Q: What does r2SCAN meta-GGA give for an O atom (bonded to 1 Ga and 3 Zn; 2.92 Å from the defect) at interstitial H (charge +1; as a hydroxyl; nearest metals Ga at 2.5 Å, Zn at 2.7 Å, Zn at 2.7 Å, In at 2.8 Å and Zn at 2.8 Å) in amorphous InGaZnO4 quenched at 3 K/ps (remark: not checked against measurements; a learned potential made the glass; without the cell's charged background, about 0.2 eV higher per unit of positive charge; with the core hole its sign may differ)?
A: The initial-state O 1s core-level binding energy shift relative to the O average in the defect-free film is -0.39 eV and the initial-state chemical shift of the O 1s XPS binding energy from the same atom's defect-free value is 0.01 eV.